PET-OMat-S (machine-learned potential) gives tetragonal sodium technetate(VII) (I41/a) (at 3 GPa) a mean atomic volume of 13.4 Å^3/atom.

MS2 predicts that rhombohedral CoCu4 (R-3m) has a calculated E_gap of 0.00 eV.

DFT-r2SCAN gives tetragonal Ba2ZrTiO6 (P4/mmm) (started as Pmm2) (remark: doubtful: it includes the strain energy of another functional's geometry) an enthalpy of formation of -3.51 eV per atom.

DFT-PBEsol gives rhombohedral elemental antimony a density of states within about 0.4 eV of the Fermi energy of 0.163 states/eV per atom.

DFT-PBE gives tetragonal ordered Ga0.875Al0.125N (P-4m2) a calculated minimum direct band gap of 2.087 eV.

PBE+D3(BJ) predicts that monoclinic rubidium dihydrogen orthophosphate (P21/m) (remark: doubtful: it includes the strain energy of another functional's geometry) has an enthalpy of formation of -1.89 eV per atom. In the lab, RbH2PO4 (I-42d) shows a formation enthalpy of -1569.7 kJ/mol (298 K).

AM05 predicts that hexagonal RuPt (P-6m2) has a mean atomic volume of 14.1 Å^3/atom.

DFT-PBEsol predicts that orthorhombic FeNiB (Ima2) has a d_max from Fe to its first coordination shell of 2.684 Å.

DFT-PBEsol gives monoclinic InAsOF5 (C2/m) a calculated minimum direct band gap of 1.554 eV.

LAK predicts that orthorhombic Al3GaSb2As2 (Fmm2) (+1.6% biaxial strain in the (001) plane, other dimensions held) has a harmonic mean of the directional hole effective masses of 0.183 m0.

MACE-MPA-0 (machine-learned potential) predicts that rhombohedral Mg2InGa3O8 (R-3m) has a VRH shear modulus G of 70.22 GPa, a VRH-averaged elastic modulus E of 182.6 GPa, a C11 of 259.1 GPa, a C12 of 107.5 GPa, a C13 of 88.19 GPa and a C33 of 287.8 GPa.

DFT-PBEsol gives gallium(III) antimonide-I (remark: doubtful: the gap is so narrow that the bands may be crossed or inverted) a calculated minimum direct band gap of 0.061 eV. As measured, GaSb (F-43m) has a band gap of 0.67 eV (direct).

DFT (LDA) predicts that hexagonal WMoS2Se2 (P-6m2) (+0.75% uniaxial strain along [1-100]) (remark: doubtful) has an electron effective mass of 0.50 m0.

PET-OMat-S (machine-learned potential) predicts that monoclinic RuIrGeSi (P21) has a lowest optical phonon frequency at Γ (imaginary shown as negative) of 92.42 cm⁻¹.

DFT (LDA) predicts that rhombohedral Hf2Zr2C3N (R3m) (+3% uniaxial strain along [0001], other dimensions held) has a calculated E_gap of 0.00 eV.

DFT-PBEsol predicts that hexagonal BaPtCd (P-6m2) (remark: doubtful) has a ρ × λ parallel to the c axis of 38.40 10⁻¹⁶ Ω m².